First-principles data

crystal & symmetry & system & method & remark & surface energy [J/m2] & experimental value \\
\hline
orthorhombic AlB$_{2}$N$_{2}$P(100) surface & Imm2 & 3.8 Å film & r2SCAN meta-GGA & doubtful: it includes the strain energy of another functional's geometry & 2.27 & - \\
zinc-blende ZnSe & F-43m & (110) surface, 10.1 Å film & PBEsol+D3(BJ) & doubtful: it includes the strain energy of another functional's geometry & 0.71 & surface energy 0.6 J/m² ((110) face, fracture energy, fracture experiments) \\
pyrite-type PtP$_{2}$(001) surface & Pa-3 & 11.4 Å film & DFT-LDA & doubtful: it includes the strain energy of another functional's geometry & 1.89 & - \\
cubic Y-Sn compound YSn$_{3}$(111) surface & Pm-3m & 5.3 Å film & RPBE & doubtful: it includes the strain energy of another functional's geometry & 0.34 & - \\
tetragonal W$_{2}$B (tungsten boride) & I4/mcm & (101) surface plane, 7.2 Å film & PET-MAD-S 1.6 (machine-learned potential) & - & 3.52 & - \\
orthorhombic TaWSi$_{4}$ (tantalum tungsten silicide) & Cmmm & (010) surface plane, 4.0 Å film & MACE-MPA-0 (machine-learned potential) & - & 2.07 & - \\
cubic Nb(001) surface & Im-3m & 16.5 Å film & DFT (PBEsol) & doubtful: it includes the strain energy of another functional's geometry & 2.56 & Nb (Im-3m): mean surface energy 2.21 J/m² (at melting point, in vacuum, zero creep) \\
rhombohedral ZnZrO$_{3}$ (zinc zirconium oxide) & R3c & (11-20) surface plane, 10.6 Å film & SevenNet-l3i5+D3(BJ) (machine-learned potential) & - & 1.47 & - \\
Al2PAs & R3m & (11-20) surface, 11.8 Å film & r2SCAN meta-GGA & doubtful: it includes the strain energy of another functional's geometry & 0.94 & - \\
monoclinic WP$_{2}$ (tungsten phosphide) & C2/m & (110) surface plane, 11.6 Å film & DFT (PBE) & doubtful: it includes the strain energy of another functional's geometry & 1.33 & - \\
orthorhombic InAl$_{2}$P$_{3}$ (indium aluminum phosphide) & Cmc2$_{1}$ & (100) surface plane, 17.9 Å film & r2SCAN meta-GGA & doubtful: it includes the strain energy of another functional's geometry & 0.91 & - \\
monoclinic In$_{3}$PAsSb(010) surface & Cm & 4.4 Å film & DFT-LDA & doubtful: it includes the strain energy of another functional's geometry & 0.51 & - \\
monoclinic Ni-Fe compound NiFe(100) surface & C2/m & 12.2 Å film & DFT (PBEsol) & - & 2.33 & - \\
delafossite LaCuO$_{2}$(11-20) surface & - & 7.7 Å film & DFT-LDA & - & 0.92 & - \\
tetragonal Pd-Au compound PdAu$_{2}$(001) surface & I4/mmm & 6.0 Å film & EAM (force field) & - & 1.10 & - \\
orthorhombic TiNiSi$_{2}$ (titanium nickel silicide) & Pmn2$_{1}$ & (100) surface plane, 7.6 Å film & SevenNet-l3i5 (machine-learned potential) & - & 1.29 & - \\
trigonal B$_{2}$NP(11-20) surface & P3m1 & 5.8 Å film & MACE-MPA-0 (machine-learned potential) & - & 0.12 & - \\
orthorhombic Ti-Mo compound TiMo(100) surface & Cmmm & 4.8 Å film & SevenNet-l3i5 (machine-learned potential) & - & 2.26 & - \\
MoGaSi & P3212 & (0001) surface, 11.0 Å film & PET-OMAD-S (machine-learned potential) & - & 2.18 & - \\
CoCuGa3 & P3m1 & (11-20) surface, 8.2 Å film & DFT (PBE) & - & 1.11 & - \\
Mn2CoO3 & Immm & (001) surface, 8.9 Å film & PET-OMat-S (machine-learned potential) & - & 1.19 & - \\
monoclinic Ti$_{2}$GeSi$_{3}$(001) surface & P2/c & 8.6 Å film & RPBE & doubtful: it includes the strain energy of another functional's geometry & 1.55 & - \\
Li3Al2GaO6 & C2/m & (010) surface, 4.3 Å film & r2SCAN meta-GGA & - & 2.36 & - \\
orthorhombic TiSe (titanium selenide) & Pnma & (100) surface plane, 6.4 Å film & PET-OMat-S (machine-learned potential) & - & 1.04 & - \\